First-principles data

Li4Pb2SnGeS4Se4 (space group P2) by AM05 (remark: doubtful: it includes the strain energy of another functional's geometry) → Li₂PbSnS₂Se₂–Li₂PbGeS₂Se₂ mixing energy (P2 endmembers as reference) 3.745 meV per atom